{"compound": "RbNaSe", "space_group": "P4/nmm, tetragonal", "method": "DFT-PBEsol", "mean electron effective mass [electron masses]": 0.23}
{"compound": "Ca2MgCd3Sb4", "space_group": "Cm", "method": "DFT (LDA)", "remark": "doubtful", "mean electron effective mass [electron masses]": 0.18}
{"compound": "YCuOSe", "space_group": "P4/nmm", "method": "LDA+U", "mean electron effective mass [electron masses]": 0.25}
{"compound": "AgCuZnSiTe3Se", "space_group": "P1, triclinic", "method": "DFT-r2SCAN", "remark": "doubtful", "mean electron effective mass [electron masses]": 0.12}
{"compound": "LiLuS2", "space_group": "I4_1/amd, tetragonal", "method": "DFT (LDA)", "mean electron effective mass [electron masses]": 0.32}
{"compound": "SrPb3S4", "space_group": "Pm-3m, cubic", "method": "LDA (VWN)", "remark": "doubtful: the gap is so narrow that the bands may be inverted", "mean electron effective mass [electron masses]": 0.12}
{"compound": "CaGa2S2Se2", "space_group": "Cccm, orthorhombic", "method": "r2SCAN+rVV10", "mean electron effective mass [electron masses]": 0.43}
{"compound": "PdAl2F6", "space_group": "Fm-3m, cubic", "method": "mBJ", "mean electron effective mass [electron masses]": 2.63}